DFT results

crystal & case & method & remark & result \\
\hline
wurtzite AlN with 16.7% Mg and 8.33% V on the cation sublattice & stress-free, Al$_{36}$Mg$_{8}$V$_{4}$N$_{48}$ SQS supercell, one configuration & LDA & - & open-circuit longitudinal sound velocity along the c axis 9.72 km s⁻¹ \\
amorphous Si3N4 with 4.3 F and 4.3 NH per nm² & reaction F* + Hf(NMe2)4 → NMe2* + HfF(NMe2)3 (Hf(NMe2)4 = tetrakis(dimethylamido)hafnium), 1.16 nm² cell, gas at 10 Pa & transition-state theory on ωB97M-V//r²SCAN+rVV10 & r2SCAN+rVV10 missed its lab check on sticking probabilities; its edge-sharing tetrahedra may be unusually reactive; one patch of a glass that a learned potential made; the slab has a lower form; with estimated vibrations & log10 of net reaction events per site per second at 150 °C, disregarding competing reactions 0.5; log10 of net reaction events per site per second at 250 °C, disregarding competing reactions -0.6; log10 of net reaction events per site per second at 350 °C, disregarding competing reactions -1.3; log10 of net reaction events per site per second at 450 °C, disregarding competing reactions -1.8 \\